Calculated properties

- BaSrTiSnO₆ (Pmmm, orthorhombic): PBE mean distance from Sr to its 12 nearest neighbours 2.858 Å
- BaSrZrTiO6 (Pmmm): r2SCAN mean distance from Sr to its 12 nearest neighbours 2.865 Å
- BaSrTiPbO₆ (Pmm2, orthorhombic): PBE mean distance from Sr to its 12 nearest neighbours 2.981 Å